Calculations on HfZr3Se8 [P-3m1] (+1.5% biaxial strain in the (0001) plane, other dimensions held) with DFT-LDA yield an E_strain of 4.977 meV per atom and a mean in-plane stress σ∥ (positive = tensile) of 2.151 GPa.
With rev-vdW-DF2, we obtain for TiMoSTe₃ [P3m1] ([0001] axis strained uniaxially by -1.5%) an E_strain of 0.776 meV per atom and a tension-positive uniaxial stress of -0.628 GPa.
With DFT (PBEsol), we obtain for GaAl3O6 [R3] (+2% uniaxial strain along [11-20], other dimensions held) an E_strain of 4.483 meV per atom and a tension-positive uniaxial stress of 8.497 GPa.
Calculations on Ag2Cd [I4/mmm] (+1.5% biaxial strain in the (001) plane) with vdW-DF-cx (remark: doubtful) yield an E_strain of 2.354 meV per atom.
Calculations on Ni₃Ag₃Sn₂ [P4mm] ([110], [001] shear strain component = +4.5%) with MACE-MPA-0 (machine-learned potential) yield an E_strain of 3.007 meV per atom and a τ of 1.299 GPa.
Calculations on Cs₄GaVAs₄ [I222] (-3.6% biaxial strain parallel to (010)) with PET-OMat-S (machine-learned potential) yield an E_strain of 10.32 meV per atom and a mean in-plane stress σ∥ (positive = tensile) of -1.243 GPa.
With PBE+D3(BJ), we obtain for TiSnS₄ [P-3m1] (-2.4% biaxial strain parallel to (0001)) an E_strain of 13.25 meV per atom and a mean in-plane stress σ∥ (positive = tensile) of -4.376 GPa.
With MACE-MPA-0 (machine-learned potential), we obtain for AgCuSnSe₃ [Cm] ([100] axis strained uniaxially by +0.75%) an E_strain of 0.226 meV per atom and a tension-positive uniaxial stress of 0.371 GPa.